formula & symmetry & system & theory & remark & result & experimental value \\
\hline
Hf2CSe & R3m & - & HSE03 & - & density of states within about 0.4 eV of the Fermi energy 0.127 states/eV per atom & - \\
Cr2As & Fm-3m & - & GGA-PBEsol & not the ground state & D$_{calc}$ 6.743 g/cm^3; mean nearest-neighbour (NN) spacing 2.428 Å; lattice parameter a 5.607 Å; average bond length from As to its 8 closest atoms 2.428 Å & Cr2As (tetragonal, P4/nmm): density = 7.04 g/cm³ (298 K) \\
wolframite-type GaNbO$_4$ & - & - & DFT-LDA & doubtful: it includes the strain energy of another functional's geometry & formation energy per atom -2.8 eV atom⁻¹ & - \\
BaSrCa$_2$Ag$_2$ & C2/m, monoclinic & superlattice with a 2 + 2 repeat & optPBE-vdW & doubtful: it includes the strain energy of another functional's geometry & formation energy per atom -0.2 eV atom⁻¹ & - \\
Fe$_4$RbKSe$_4$ & P4/mmm, tetragonal & superlattice with a 1 + 1 repeat & GGA-PBEsol & - & density of states within about 0.4 eV of the Fermi energy 0.651 states/eV per atom; spin polarisation of the electronic states near the Fermi level 16.91 %; highest spin moment of any atom 2.711 Bohr magnetons & - \\
KCuC2 & P4/mmm & - & PET-MAD-S 1.6+D3(BJ) (machine-learned potential) & - & bulk modulus B 36 GPa & - \\
Au2In3 & P-3m1 & - & LAK & - & calculated E$_{gap}$ 0.0 eV & - \\
LaDyCo4B2C2 & Amm2 & 1 + 1 superlattice & r²SCAN+SOC & not the ground state & net magnetic moment μ 0.5 μ_B/atom & - \\
Hf$_2$Zr$_2$C$_3$S & Cmm2, orthorhombic & superlattice with a 2 + 2 repeat & SevenNet-0 (machine-learned potential) & - & Voigt–Reuss–Hill shear modulus 121.5 GPa; Young's modulus (Voigt–Reuss–Hill average) 309.0 GPa; isotropic Poisson ratio (VRH) 0.272; longitudinal wave speed c$_L$ in a polycrystal 6.540 km/s; aggregate shear-wave velocity V$_S$ 3.662 km/s; Debye temperature Θ$_D$ from the average sound velocity 504.5 K & - \\
RuWCo2 & Pmm2 & 3 + 3 superlattice & GGA-PBEsol & - & average bond length from W to its 12 closest atoms 2.609 Å & - \\
DyCo2BC & I4mm & - & GGA-PBEsol & - & lattice parameter a 3.406 Å; c 9.517 Å; D$_{calc}$ 9.120 g/cm^3; mean nearest-neighbour (NN) spacing 2.112 Å; average bond length from Dy to its 22 closest atoms 3.004 Å & - \\
TiNbPd4Al2 & P-6m2 & 1 + 1 superlattice & MS-PBEl & - & density of states within about 0.4 eV of the Fermi energy 0.543 states/eV per atom & - \\